DFT results

Calculations on CsRbK₄I₆ (space group C2/m) with DFT-r2SCAN yield a theoretical smallest direct gap of 4.475 eV.
Calculations on Al₄InP₂Sb₃ (space group Imm2) (+0.75% strain applied along the [001] axis) with DFT-HSE06 yield a theoretical smallest direct gap of 1.396 eV, an energy relative to the unstrained cell of 0.312 meV/atom and a uniaxial stress, positive in tension of 0.500 GPa.
Calculations on LiAg₂PCl₆ (space group R3) (ε_biax = -3% in the (0001) plane, all other strains zero) with HSE06+D3 yield a theoretical smallest direct gap of 4.437 eV, an energy relative to the unstrained cell of 5.453 meV/atom and a mean in-plane stress, positive in tension of -0.813 GPa.
Calculations on C2H6IAs (space group Pbca) (on the lattice of C2H6ISb) with DFT (LDA) yield a theoretical smallest direct gap of 2.858 eV.
With HSE03+SOC, we obtain for B₄NP₂As (space group P3m1) (pressure: 7.5 GPa) a theoretical smallest direct gap of 0.418 eV.
With DFT-HSE06, we obtain for Si₇Ge₂Sn₅ (space group R3m) (pressure: 2 GPa) a theoretical smallest direct gap of 0.477 eV.
Calculations on Cu2CdSiS3Te (space group Cm) with DFT-r2SCAN yield a theoretical smallest direct gap of 1.084 eV.
Calculations on MgHg₂ZnTe₄ (space group Pmm2) (-3% strain applied along the [001] axis) with DFT-r2SCAN yield a theoretical smallest direct gap of 0.780 eV.
Calculations on MgCd₅ZnTe₇ (space group R3m) with DFT-PBEsol yield a theoretical smallest direct gap of 0.764 eV.
Calculations on KCNS (space group Pbcm) with HSE06@PBE yield a theoretical smallest direct gap of 5.226 eV.
With DFT (LDA), we obtain for NaAlS2 (space group I-42d) a theoretical smallest direct gap of 3.405 eV.
Calculations on LaNaSeSO₈ (space group P3m1) with TPSSh yield a theoretical smallest direct gap of 5.263 eV.